Simulation summary

[r2SCAN] Cu3Sn (Cmcm, orthorhombic): reflectance at 450 nm = 61 %, reflectance at 550 nm = 56 %, reflectance at 633 nm = 50 %, reflectance at 650 nm = 50 %
[r2SCAN] Sc4MoAl3 (I4/mmm): reflectance at 450 nm = 54 %, reflectance at 550 nm = 51 %, reflectance at 633 nm = 53 %, reflectance at 650 nm = 52 %